First-principles data

unsupported w-ZnO(101̄0) film (P6_3mc, 6 cation layers), 2×1 surface unit cell, area 34 Å², HF adsorbed on both sides, 2 on each
functional: one-shot HSE06 on r2SCAN+rVV10 orbitals and geometries
remark: not checked against measurements; sensitive to the arrangement of H
change in ionization potential relative to the bare film (from the bulk VBM, averaged over both surfaces): 1.81 eV

substrate-free HfO₂ film 3 cation layers thick, cut parallel to the (100) plane of the monoclinic P21/c crystal, adsorbate-free
functional: r2SCAN+rVV10
remark: this method missed its lab check; it may have no barrier to the lower form; only metastable
percentage change from bulk in the separation of cation layers 1 and 2 (labelled from the surface whose vacuum level is higher): -0.8 %
percentage change from bulk in the separation of cation layers 2 and 3 (labelled from the surface whose vacuum level is higher): -3.6 %

wurtzite Al₀.₇₅Sc₀.₂₅N:Si with 6.25% cation-site substitution and 2.08% of cation sites vacant for charge compensation, (0001) monodomain film, in-plane biaxial strain -3%, a single quasi-random Al₃₂Sc₁₂Si₃N₄₈ configuration
functional: LDA
remark: the same calculation in r2SCAN+rVV10 missed its lab check
d33,eff of a clamped film along the film normal: 5.26 pm/V

amorphous Si3N4 with 4.3 F and 4.3 NH per nm², band of the N-H stretch of weakly hydrogen-bonded NH bonded to two Si (one mode per cell), A_cell = 1.2 nm²
functional: r2SCAN+rVV10
remark: such values missed their lab check in r2SCAN+rVV10; one small patch, and a learned potential made the glass; rough for a hydrogen-bonded group
0→1 transition wavenumber (Morse oscillator estimate): 3384 cm⁻¹

diamond cubic Si (Fd-3m), Bi on Si's site, charge +1, no free-carrier scattering
functional: PBEsol (partly with r2SCAN force constants) + T-matrix and Boltzmann transport
remark: the same calculation in r2SCAN missed its lab check on dopants that give free carriers; rough, as it's largely extrapolated to long waves; from a small supercell, whose images affect the defect strongly
lattice thermal conductivity at 300 K for a defect concentration of 1 × 10²¹ cm⁻³: 14.7 W m-1 K-1

SiGe (F-43m) with Sn on 3.7% of the Ge sites (8.7×10²⁰ cm⁻³), ordered alloy, periodic array of neutral dopants, at the undoped r2SCAN lattice, no spin-orbit coupling
functional: TASK on r2SCAN geometries
remark: not checked against measurements
number of free carriers per dopant atom in the host bands: 0.00

In-Ga-Zn oxide (amorphous, 4:1:1 metal atomic ratio), Ga atom (neighbours O at 1.81, 1.81, 1.87 and 1.88 Å; nearest metal Ga at 3.11 Å), non-defective cell, melt-quench realization 2
functional: r2SCAN ΔSCF
remark: not checked against measurements; a learned potential made the glass
Ga 2p core-level binding energy shift relative to the Ga average in the defect-free film: -0.13 eV

NiAl(110) (clean surface), Si atom (bonded to 2 H, and to 2 Ni of the surface) of intact adsorbed SiH4, surface concentration Γ = 1.08 nm⁻²
functional: r2SCAN on r2SCAN+rVV10 geometries
remark: partly dissociated, with a bond stretched by over 18%
Bader charge on Si in the ground state: 1.91 e
Bader charge of Si with the core hole (hole charge included): 0.76 e
Bader electrons gained by the adsorbate upon core-hole creation (overestimates the charge transfer): 1.52

bixbyite yttrium oxide, nitrogen–hydrogen complex (N_O–Hᵢ), charge 0, atom: N with 1 H at 1.03 Å, 4 Y at 2.31 to 2.39 Å and 1 O at 2.96 Å, part of the defect
functional: PBEsol ΔSCF on r2SCAN geometries
remark: such values missed their lab check
N 1s core-level shift with respect to N_O in the -1 charge state: 1.92 eV

adsorbed HfCl₄ on hydroxylated hexagonal-phase La₂O₃(0001) with a hydroxyl density of 10.0 OH nm⁻², 0.83 intact molecules per nm²
functional: rev-vdW-DF2//r2SCAN+rVV10
remark: not checked against measurements; one of several forms of this termination; the surface is metastable, as it has a lower form; a bond of the surface opens
E_ad (negative values indicate attraction to the surface): -3.45 eV

clean (100)-oriented TiN surface, reaction [C5H7O2]* + Zr(NMe2)4 → NMe2* + [C5H7O2]Zr(NMe2)3* (Zr(NMe2)4 = tetrakis(dimethylamido)zirconium) at a full inhibitor layer of acetylacetone (enol) (bound by Hacac → C5H7O2* + ½ H2; 3.4 per nm²), less one molecule per cell,, surface cell area 1.78 nm², p = 10 Pa
functional: transition-state theory on rev-vdW-DF2//r2SCAN+rVV10
remark: not checked against measurements; with estimated vibrations
Arrhenius activation energy of the reaction from the adsorbed state at 250 °C: 1.53 eV
log10 of the rate constant from the adsorbed state in s⁻¹ at 250 °C: -7.3
log10(forward TOF / s⁻¹) at 250 °C, without the back reaction: -18.6

α-quartz silica (P3₂21), zirconium–oxygen complex (Zr_Si–Oᵢ), charge +2, spin 1, about C1 symmetry, nucleus: O with 1 Si at 1.62 Å and 1 Zr at 1.94 Å, 2.62 Å from the atom with the most spin
functional: HSE06
isotropic hyperfine parameter a for ¹⁷O: -3.40 MHz
A_dip(¹⁷O) (A∥ = A_iso + 2A_dip): -2.28 MHz
¹⁷O quadrupolar coupling constant C_Q: -2.96 MHz
asymmetry parameter of the electric-field-gradient (EFG) tensor: 0.24
Voronoi spin population of the atom: 0.023 electrons
PAW-sphere s spin population of the atom: 0.001 electrons

elementary step COH* + * → CO* + H* on Mo₃Si(110) with Si termination
functional: optB88-vdW//rev-vdW-DF2
remark: the same calculation in rev-vdW-DF2 missed its lab check
activation energy (E_a) relative to the adsorbed reactant state: 0.40 eV

fluorinated bixbyite In2O3(111), with 3.4 F per nm², reaction In* + F* + SiI4(g) → InI* + SiFI3(g) at a top In atom (originally bonded to 3 O and 3 F), 1.78 nm² cell
functional: ωB97M-V//r2SCAN+rVV10
remark: not checked against measurements
reaction energy of the ligand's uptake: -1.24 eV

decomposition of surface-bound MoOBr₃ to surface-bound MoOBr₂ and bromine adatom on Mo(110)
functional: RPBE//rev-vdW-DF2
remark: this method puts whole depositions too far uphill
ΔE_r (each adsorbed species calculated separately): -0.14 eV

GaN(0001) with Ga on-top site coverages θ(OH) = 0.75 and θ(H₂O) = 0.25, band of the scissor of OH2 bonded to Ga (the higher in wavenumber of 2 such; one mode per cell), A_cell = 1.0 nm²
functional: PBEsol
remark: not checked against measurements; the slab has an unscreened polarization field; rough, from few k-points
in-plane IR intensity per cell (x + y): 29 km/mol

gaseous HfCl(NH2)2, name: diamidochlorohafnium
functional: ωB97X-D3(BJ)
zero-point vibrational energy (ZPVE): 1.347 eV
lowest normal-mode frequency (harmonic): 56 cm⁻¹
max. harmonic vib. freq.: 3649 cm⁻¹

substitutional O₂ on the Se site in freestanding single-layer 1T-PtSe₂
functional: HSE06
remark: such sites, shapes and spins missed their lab check
M_tot (spin only, q = 0): 0.0 μB
M_tot (spin only, q = -1): 1 μB

ferroelectric Pca2_1 Hf₀.₅Zr₀.₅O₂(001) film sandwiched between W(110) electrodes under short-circuit conditions, monodomain layer 8 cation planes thick, ordered cation sublattice, abrupt junctions, bcc W strained to be commensurate with the layer, P measured from cubic fluorite, O-rich upper interface (1/6 extra per outermost cation), polarized toward it
functional: r2SCAN+rVV10
remark: not checked against measurements
change in electron barrier height at the top interface relative to the stoichiometric interface: -0.03 eV

p(2×2) asymmetric-dimer structure of clean Ge(100), methylsilane adsorbed, slab cell with a surface area of 1.28 nm²
functional: HSE06-D3(BJ)//r2SCAN+rVV10
remark: not checked against measurements
molecular ΔE_ads (negative for binding): -0.64 eV

H-covered Si(001)-2×1, reaction Si3H8(g) + H* → SiH3* + Si2H6(g) (exchange with a surface group; the molecule's Si atom gives one of its own H atoms to the leaving group, and takes the surface's) at a surface Ge atom next to Si, 2.36 nm² cell
functional: transition-state theory on ωB97M-V//r2SCAN+rVV10
remark: not checked against measurements
log₁₀ of the first-order rate constant for reaction from the adsorbed state, in s⁻¹, at 800 °C: 4.2
log₁₀ of the first-order rate constant for reaction from the adsorbed state, in s⁻¹, at 1000 °C: 5.5

H⁻ production by DEA to gas-phase BH₂(SiH₃) with BH(SiH₃) as the neutral fragment
functional: r2SCAN-D4//ωB97X-D3(BJ)
remark: not checked against measurements
0 K thermochemical threshold energy: 3.43 eV

atomic H adsorbed on Ru(10-15) precovered with 11.8 O per nm², 1.35 nm² cell
functional: RPBE//rev-vdW-DF2
remark: the same calculation in rev-vdW-DF2 missed its lab check on clean surfaces; the search may have missed a lower arrangement of the layer
E_form (ref. H₂(g)): 0.10 eV
change in adsorption energy relative to the clean surface (positive = weaker binding): 0.63 eV

decomposition of surface-bound PF₂O to surface-bound PF₂ and oxygen adatom on Rh(211)
functional: r2SCAN+rVV10//rev-vdW-DF2
remark: the same calculation in rev-vdW-DF2 missed its lab check; the slab's lower magnetic state isn't used
activation energy (E_a) relative to the adsorbed reactant state: 0.95 eV